Calculated properties

At the HSE level, a Bi–N defect pair (Bi_Si–N_i) in diamond cubic Si (charge +1, spin 1/2, about Cs symmetry, nucleus: Si with 4 Si at 2.34 to 2.36 Å, 5.73 Å from the atom with the most spin, mean of 2 alike) (remark: sensitive to the k-mesh) shows an integrated spin magnetization in the atom's Voronoi volume of 0.010 electrons, an integrated s spin density inside the atomic PAW sphere of 0.001 electrons and an atomic p spin population ρp (PAW sphere) of 0.003 electrons.

At the HSE level, a C–Y defect pair (C_Al–Y_Al) in alpha-Al2O3 [R-3c] (charge +2, spin 1/2, about C1 symmetry, nucleus: Y with 6 O at 2.02 to 2.38 Å, part of the defect, 4.23 Å from the atom with the most spin) shows an integrated spin magnetization in the atom's Voronoi volume of 0.001 electrons, an atomic p spin population ρp (PAW sphere) of 0.003 electrons, a d contribution to the site's PAW-sphere spin magnetisation of 0.001 electrons and a f-projected spin magnetization within the atom's PAW sphere of 0.001 electrons.

According to PBEsol on HSE06 geometries, Si-site vanadium next to a Si vacancy defect in 4H-SiC [P63mc] (4H polytype, charge -2, spin 1/2, on the hexagonal site of Si and the quasi-cubic site of Si, about C1 symmetry, nucleus: Si with 4 C at 1.83 to 1.91 Å, 1.83 Å from the atom with the most spin, the higher in isotropic coupling's size of 2 such) (remark: the ground state is unsure) has an integrated spin magnetization in the atom's Voronoi volume of 0.013 electrons.

At the DD-PBE0 on HSE06 geometries level, a Ti–H defect pair (Ti_Hf–H_i) in ordered Hf0.5Zr0.5O2 [Pc] (polar orthorhombic phase, Hf and Zr in alternate (001) planes, charge 0, spin 1/2, about C1 symmetry, nucleus: Zr with 7 O at 2.04 to 2.26 Å, 3.33 Å from the atom with the most spin) shows an integrated spin magnetization in the atom's Voronoi volume of 0.003 electrons.